{"compound": "interstitial H in amorphous In-Si oxide (In:Si = 5:1)", "system": "charge 0, with H bonded to In at 2.32 Å, and 2.42 Å from the nearest O", "method": "r2SCAN meta-GGA", "remark": "a learned potential made the glass", "Bader charge on H [e]": -0.01}
{"compound": "isolated ZnO(101̄0) slab of 6 cation planes built from the P6_3mc wurtzite phase", "system": "2×1 cell, with 2 HF taken up on each face per 34 Å² cell", "method": "one-shot HSE06 on r2SCAN+rVV10 orbitals and geometries", "remark": "not checked against measurements; sensitive to the arrangement of H; the k-mesh can miss a band edge", "E_vac − E_CBM(bulk) averaged over both faces [eV]": 6.55}